DFT results

MgHgW2O8 (P2) | GGA-PBEsol | lattice constant a 4.907 Å | lattice constant b 5.833 Å | lattice constant c 5.053 Å | density 8.277 g/cm³ | mean distance to the nearest neighbour 1.902 Å | β of the conventional cell 91.36 °
Y2PTe2S (P-3m1), at 4 GPa | r²SCAN | lattice constant a 3.851 Å | lattice constant c 10.92 Å | density 5.875 g/cm³ | mean distance to the nearest neighbour 2.762 Å | shortest distance from P to its first shell of neighbours 2.845 Å | longest distance from P to its first shell of neighbours 2.845 Å
GeScInTe4 (F222) | GGA-PBE | lattice constant a 8.397 Å | lattice constant b 8.405 Å | lattice constant c 12.14 Å | density 5.758 g/cm³ | mean distance to the nearest neighbour 2.945 Å
Ni3CdGe4O8 (Pm) | GGA-PBE (remark: not the ground state) | lattice constant a 8.511 Å | lattice constant b 3.113 Å | lattice constant c 8.667 Å | density 5.134 g/cm³ | mean distance to the nearest neighbour 1.922 Å | β of the conventional cell 95.18 °
ZrPt2NiGe4 (Pm), -1% uniaxial strain along [010] | GGA-PBEsol | lattice constant a 5.819 Å | lattice constant b 3.726 Å | lattice constant c 6.063 Å | density 10.50 g/cm³ | mean distance to the nearest neighbour 2.475 Å | shortest distance from Pt to its first shell of neighbours 2.509 Å
Mo2V2S7Te (P3m1), -1% biaxial strain in the (0001) plane | PBE+D3(BJ) | lattice constant a 3.157 Å | lattice constant c 24.04 Å | density 5.166 g/cm³ | mean distance to the nearest neighbour 2.393 Å | shortest distance from Mo to its first shell of neighbours 2.372 Å | longest distance from Mo to its first shell of neighbours 2.401 Å
MgS (P3m1), -1% biaxial strain in the (0001) plane | GGA-PBE | lattice constant a 3.994 Å | lattice constant c 26.45 Å | density 2.049 g/cm³ | mean distance to the nearest neighbour 2.454 Å | shortest distance from S to its first shell of neighbours 2.452 Å | longest distance from S to its first shell of neighbours 2.467 Å; vs measured: unstrained MgS (cubic, Fm-3m): density = 2.68 g/cm³ (298 K)
Co4SO7 (I-4m2) | PBE+U | lattice constant a 5.804 Å | lattice constant c 8.174 Å